Formula	Space group	System	Functional	Remark	Result
AgBrCl	P21/m	-	HSE06+D3(BJ)	doubtful: it includes the strain energy of another functional's geometry	heat of formation -0.33 eV atom⁻¹
SrAu2SnS4	I222	(010) surface, 15.2 Å film	DFT (PBEsol)	-	surface formation energy 0.33 J m⁻²
L21 AlCo2Ti	-	W replacing Ti, 25% W	DFT (PBEsol)	-	mean density of states in a window of roughly ±0.4 eV centred on E_F 0.551 states/eV per atom; DOS spin polarization near E_F 38.48 %; net spin magnetic moment per cell 5.979 μB; maximum atom-resolved spin moment 0.813 μB
IrMg2Si2	P4/mbm	-	r2SCAN+SOC	-	mean density of states in a window of roughly ±0.2 eV centred on E_F 0.139 states/eV per atom
Br6InSnV	P312	Cl replacing Br, 1 in 18	DFT (PBEsol)	-	net spin magnetic moment per cell 6 μB; maximum atom-resolved spin moment 2.000 μB
Cd4Hg3Te7	R3m	Mn replacing Cd (site 3 of 4), 1 in 12	GAM	-	net spin magnetic moment per cell 4.998 μB; maximum atom-resolved spin moment 4.395 μB
Cd4HgTe5	I-4m2	(100) surface, 9.2 Å film	r2SCAN meta-GGA	-	VBM depth below vacuum 5.45 eV
As2LaMgNi2(11-20) surface	P-3m1	8.2 Å film	r2SCAN meta-GGA	-	mean nearest-neighbor separation 2.494 Å; slab thickness d between the centres of the outermost atoms 6.389 Å; closest atom–atom distance 2.325 Å
Sb2SSeTe	-	Sn substituting for Sb (site 4 of 6) in a sheet, 1 in 18	HSE06 hybrid DFT	doubtful: the cells may differ in a second way, such as a distortion that only some of them made, so their differences needn't come from the stated change	energy of substitution -0.37 eV
CN2Nb2W(11-20) surface	P-6m2	5.9 Å film	HSE06 hybrid DFT	-	mean density of states in a window of roughly ±0.2 eV centred on E_F 0.336 states/eV per atom
NbV5W4(101) surface	P4/mmm	12.0 Å film	r2SCAN meta-GGA	-	mean nearest-neighbor separation 2.581 Å; slab thickness d between the centres of the outermost atoms 11.21 Å; closest atom–atom distance 2.490 Å
AsP3	R3	-	DFT (PBEsol)	-	volume 19.4 A^3/atom
B2CNiRhY	I-4m2	-	HSE06 hybrid DFT	-	mean density of states in a window of roughly ±0.4 eV centred on E_F 0.158 states/eV per atom
AuMgSr2(110) surface	P4/mmm	10.8 Å film	r2SCAN+SOC	doubtful: it includes the strain energy of another functional's geometry	surface formation energy 0.52 J m⁻²
As7In8P	Pmm2	Se replacing As (site 5 of 5), 1 in 14	optB88-vdW	doubtful: it includes the strain energy of another functional's geometry	energy of substitution -0.22 eV
S3Se5Sn2Zr2	P3m1	Te replacing Se (site 2 of 5), 1 in 20	rVV10	-	energy of substitution 0.79 eV